Computed values

CCH2OH(ads) → CH2C(ads) + OH(ads) on Co(0001) was studied in rev-vdW-DF2, where its C-O distance in the transition state (breaking bond) equals 1.86 Å, its magnitude of the transition state's imaginary frequency (rigid slab) equals 444 cm-1, its net Bader charge on the adsorbate in the transition state equals -0.76 e and its zero-point correction to the forward barrier equals -0.08 eV.
Within RPBE at r²SCAN's lattice, a F-for-O substitution neighboring an interstitial F atom (F_O–F_i) in quartz (SiO2) (P3221, trigonal) (charge 0, C1 symmetry, local vibrational mode: the highest of 2, mainly a stretch of Si-F, in a phonon gap) (remark: its lab check passed, but had no case like this) is found to have a harmonic wavenumber of 908 cm-1.